When a free-standing 2D crystal of WS₂ is calculated with HSE06 hybrid DFT, the CBM depth below vacuum is 3.76 eV.
When the (010) surface of AlIn5As6 (space group Cm) (19.1 Å film) is calculated with RPBE, the CBM depth below vacuum is 4.09 eV.